At the ωB97M-V/SMD//B3LYP-D4 with no outer waters level, aqueous [Y(C2H4NO2)2(H2O)4]⁺ (dodecahedral, singlet, ligand bound by 2 amine N and 2 carboxyl O; ligand, in any protonation state: glycinate) shows a lowest Wiberg bond order from Y to the ligand's carboxyl O of 0.41, a highest Wiberg bond order from Y to the ligand's carboxyl O of 0.42, a lowest Wiberg bond order from Y to the ligand's amine N of 0.30, a highest Wiberg bond order from Y to the ligand's amine N of 0.31, a lowest Wiberg bond order from Y to water of 0.28 and a highest Wiberg bond order from Y to water of 0.31.